Calculated properties

We ran r²SCAN on manganese interstitial migration in C (space group Fd3̄m, cubic) (path: the lowest for long-range travel, charge +1) (remark: a rival form or path lies close; a doubtful electronic state; it may have changed its form; this method missed its lab check) and found that its E_m under [110] uniaxial stress at -1% strain (most favourable orientation) is 2.262 eV and its E_m under [110] uniaxial stress at +1% strain (most favourable orientation) is 2.225 eV.